{"compound": "Sr4Zn", "space_group": "I4/mmm", "system": "+2.4% biaxial strain parallel to (100), zero out-of-plane strain", "method": "HSE", "density of states within about 0.2 eV of the Fermi level [states/eV per atom]": 1.058, "energy relative to the unstrained cell [meV/atom]": 5.942, "mean in-plane stress, positive in tension [GPa]": 0.790}
{"compound": "RuCoAg2Al6", "space_group": "P3m1", "system": "(10-10) biaxial strain, ε = -3.6%", "method": "HSEsol+SOC", "density of states within about 0.2 eV of the Fermi level [states/eV per atom]": 0.271, "energy relative to the unstrained cell [meV/atom]": 34.00, "mean in-plane stress, positive in tension [GPa]": -10.02}
{"compound": "AgAuBi8", "space_group": "C222", "system": "keeping the AgAuSn8 lattice", "method": "MS2", "remark": "doubtful", "density of states within about 0.2 eV of the Fermi level [states/eV per atom]": 0.451}
{"compound": "Ti3SnN", "space_group": "Cmcm", "method": "N12", "density of states within about 0.2 eV of the Fermi level [states/eV per atom]": 0.627}
{"compound": "MnTe2", "space_group": "P63mc", "system": "keeping the TiTe2 lattice", "measured": "unstrained MnTe2 (cubic, Pa-3): ordered moment = 5 μB (for Mn, 4.2 K)", "method": "DFT-LDA", "density of states within about 0.2 eV of the Fermi level [states/eV per atom]": 0.694, "spin polarisation near the Fermi level [%]": 6.17, "largest spin moment on one atom [μB]": 3.073}
{"compound": "Ta5Ag3", "space_group": "Cmm2", "method": "r²SCAN", "density of states within about 0.2 eV of the Fermi level [states/eV per atom]": 0.839}
{"compound": "NiAs-type NbS", "system": "atoms initially in the NiAs-type arrangement", "method": "rSCAN", "density of states within about 0.2 eV of the Fermi level [states/eV per atom]": 0.658, "mean Fermi velocity [10⁵ m/s]": 5.418}
{"compound": "In2Zr2Se3S3", "space_group": "Pm", "system": "(001) biaxial strain, ε = +3%", "method": "SCAN+rVV10", "density of states within about 0.2 eV of the Fermi level [states/eV per atom]": 0.668}
{"compound": "η-AuSn4", "space_group": "Ccce", "method": "r²SCAN", "density of states within about 0.2 eV of the Fermi level [states/eV per atom]": 0.404}
{"compound": "Cu2MoBr6", "space_group": "R-3", "system": "on the lattice of Cu2MoCl6", "method": "r²SCAN+rVV10", "density of states within about 0.2 eV of the Fermi level [states/eV per atom]": 0.434, "spin polarisation near the Fermi level [%]": 98.85, "largest spin moment on one atom [μB]": 1.961}
{"compound": "SrGe2P2", "space_group": "R-3m", "method": "rev-vdW-DF2", "density of states within about 0.2 eV of the Fermi level [states/eV per atom]": 0.050}
{"compound": "Zr2Nb2Ge3", "space_group": "C2/m", "system": "(001) biaxial strain, ε = +2.25%", "method": "DFT-LDA", "density of states within about 0.2 eV of the Fermi level [states/eV per atom]": 0.466}